Fe3Pd [Pm-3n]; DFT-r2SCAN; incompressibility 173 GPa
CsCl-type caesium auride [Pm-3m, No. 221]; DFT-r2SCAN; incompressibility 14 GPa
monoclinic Pd3RhSe4 [P2/m, No. 10]; DFT-r2SCAN; incompressibility 106 GPa
cubic Ba3Y2Ir2O12 [Pn-3m, No. 224]; DFT-r2SCAN; incompressibility 145 GPa
trigonal BiGeTe3 [P-31c, No. 163]; r2SCAN+rVV10; incompressibility 24 GPa
tetragonal PbZrF8 [I-4m2, No. 119]; DFT-r2SCAN; incompressibility 75 GPa
Y2CuO4 [I4/mmm]; r2SCAN+U; incompressibility 160 GPa
MnP-type PtGe [Pnma]; DFT-PBEsol; incompressibility 168 GPa
tetragonal PtHg3 [P4/nmm, No. 129]; DFT-r2SCAN; incompressibility 59 GPa
LiCa6Ni5N6 [P2/m]; DFT-PBEsol; incompressibility 103 GPa
rhombohedral LaBN2 [R-3c, No. 167]; r2SCAN+rVV10; incompressibility 148 GPa
La2LuB3N6 [P-1]; r2SCAN+rVV10; incompressibility 132 GPa
tetragonal FeCoGa2 [P4/mmm, No. 123]; DFT-r2SCAN; incompressibility 161 GPa
tetragonal ordered Ba0.5Ca0.5B2C2 [P4/nbm, No. 125]; DFT-r2SCAN; incompressibility 134 GPa
Al3VO7 [R3]; DFT-r2SCAN; incompressibility 128 GPa
orthorhombic Mn2AlSi3B24 [Pmn21, No. 31]; DFT-r2SCAN; incompressibility 165 GPa
Be6SiP2S [P-4m2]; r2SCAN+rVV10; incompressibility 97 GPa
monoclinic MnScVO5 [C2/c, No. 15]; r2SCAN+U; incompressibility 129 GPa
tetragonal Y7Mg2H10 [I4/mmm, No. 139]; DFT-r2SCAN; incompressibility 62 GPa
hexagonal Na3Li2Fe3Zr4O15 [P-62m, No. 189]; DFT-r2SCAN; incompressibility 103 GPa
Mn4B3N [P-6m2]; DFT-r2SCAN; incompressibility 238 GPa
tetragonal YVSi [P4/nmm, No. 129]; DFT-r2SCAN; incompressibility 102 GPa
tetragonal WTc2O6 [P42/mnm, No. 136]; r2SCAN+U; incompressibility 255 GPa
rhombohedral magnesium metasilicate [R3c, No. 161]; DFT-r2SCAN; incompressibility 243 GPa [experimental value: MgSiO3 (orthorhombic perovskite, Pnma): bulk modulus 254 GPa]
trigonal ScBePS [P3m1, No. 156]; r2SCAN+rVV10; incompressibility 95 GPa
PbCu6O8 [Fm-3m]; r2SCAN+U+rVV10; incompressibility 144 GPa
monoclinic Cu2CrO5 [C2/m, No. 12]; r2SCAN+U; incompressibility 71 GPa
hexagonal LiNb2B6 [P6/mmm, No. 191]; DFT-r2SCAN; incompressibility 244 GPa
L12 NbRh3; DFT-r2SCAN; incompressibility 274 GPa
orthorhombic MnFe6In4GaO18 [Pnnm, No. 58]; r2SCAN+U+rVV10; incompressibility 192 GPa
rhombohedral CuTaF6 [R-3, No. 148]; r2SCAN+U; incompressibility 14 GPa
orthorhombic SrGe2VO6 [Pbcn, No. 60]; r2SCAN+U; incompressibility 96 GPa